Q: What does r2SCAN on HSE06 geometries give for N incorporated on the O sublattice next to a vacancy on the O sublattice (N_O–V_O) in monoclinic zirconia (charge 0, spin 1/2, on the O site with 4 Zr at a mean 2.21 Å and the O site with 3 Zr at a mean 2.09 Å, about C1 symmetry, nucleus: Zr with 5 O at 2.06 to 2.29 Å and 1 N at 2.09 Å, 3.48 Å from the atom with the most spin) (remark: not checked against measurements; the sign means little, as η is near 1)?
A: The quadrupole interaction constant eQV_zz/h for zirconium-91 is 43.2 MHz.